DFT results

| formula | space group | case | method | remark | result |
|---|---|---|---|---|---|
| NiGeP3(010) surface | Cc | 15.8 Å film | HISS | - | density of states within about 0.2 eV of the Fermi level 0.197 states/eV per atom |
| Sc5AgSe8 | I-4m2 | scandium-site zirconium (4-fold site), 1 in 10 | PET-OMAD-S+D3(BJ) (machine-learned potential) | - | substitution energy 1.47 eV |
| Y3SnC | R-3m | carbon-site oxygen, 1 in 7 | DFT (LDA) | doubtful: it includes the strain energy of another functional's geometry | substitution energy -5.10 eV |
| BaAu2GaAl | Cmme | Ni substituting for Au (4-fold site), 1 in 12 | hybrid DFT (HSE06) | - | substitution energy 0.77 eV |
| Cd3O2S(010) surface | Cc | 5.7 Å film | AM05 | doubtful: it includes the strain energy of another functional's geometry | surface energy 0.54 J/m² |
| Zr5Sb3As | P6_3/mcm | antimony-site lead, 1 in 12 | DFT (r2SCAN) | - | substitution energy 0.72 eV |
| NiAs-type NiPo | - | nickel-site zinc, 1 in 16 | r2SCAN+rVV10 | - | density of states within about 0.4 eV of the Fermi level 0.607 states/eV per atom |
| Zr2TiGeO8 | P1 | neutral oxygen-site vacancy (site 4 of 4), 36-atom cell | hybrid DFT (HSE06) | - | computed widest gap near the Fermi level 3.197 eV; computed gap between filled and empty levels 1.633 eV |
| Cd5Hg3Te8 | Cm | mercury-site gallium (site 3 of 3), 1 in 9 | DFT (r2SCAN) | doubtful: the k-mesh, or the interpolation on it, may be too coarse | mean distance from the doped site to its 4 nearest neighbours 2.720 Å |
| InAl5SbAs5 | Pmm2 | - | DFT (PBEsol) | - | electron effective mass 0.17 electron masses |
| BeZn6S4Te3 | Cm | - | PBE0-1/3 | - | computed widest gap near the Fermi level 3.235 eV; computed gap between filled and empty levels 3.235 eV |
| Cs2Ni3S4 | P6_3/mmc | sulfur-site bromine (site 1 of 2), 1 in 16 | SevenNet-0+D3(BJ) (machine-learned potential) | - | substitution energy 0.27 eV |
| Hf4AlP | I422 | - | DFT (LDA) | - | density of states within about 0.2 eV of the Fermi level 0.425 states/eV per atom |
| CaInF6(001) surface | Fm-3m | 4.3 Å film | PET-MAD-S 1.6 (machine-learned potential) | - | surface energy 0.43 J/m² |
| Ti6InBi | Pm-3 | - | DFT (PBEsol) | - | density of states within about 0.4 eV of the Fermi level 1.481 states/eV per atom |
| VFe2Pd6 | Fmmm | - | BEEF-vdW | doubtful: it includes the strain energy of another functional's geometry | formation energy -0.15 eV per atom |